First-principles data

| Formula | System | Method | Remark | E_des of the gaseous product [eV] |
|---|---|---|---|---|
| α-quartz SiO2(0001) with 9.7 geminal silanols per nm² | etch step (*O)2Si(OH)2 + H2O(g) + H2O(g) → (*O)Si(OH)3 + *OH + H2O(g) (H2O breaking the Si-O back bond, with a second H2O as the proton's relay), 1.44 nm² cell | r2SCAN+rVV10 | not checked against measurements; a better way to the gas may need less | 0.66 |